- monocation [Pd(C2H3N3)(OH)(H2O)2]⁺ in water solution, square planar, singlet, ligand bound by 1 ring N, protonated at ring N; ligand, in any protonation state: 1,2,4-triazole: B3LYP-D4/C-PCM with 12 explicit outer waters Pd–N(ligand ring) bond length (mean) 1.992 Å, mean bond length ⟨Pd–OH⟩ 1.991 Å, average Pd–O_w bond distance 2.077 Å, number of hydrogen bonds donated to outer-sphere water molecules 4, number of H-bonds accepted by the solute from the outer waters 3